Calculated properties

* AuCu5 (space group Cmmm), neutral Cu vacancy (site 2 of 3), 36-atom cell: PBEsol density of states within about 0.4 eV of the Fermi level 0.296 states/eV per atom
* Hf₄AlC₂Te (space group P6̄m2, No. 187): PBEsol density of states within about 0.4 eV of the Fermi level 0.267 states/eV per atom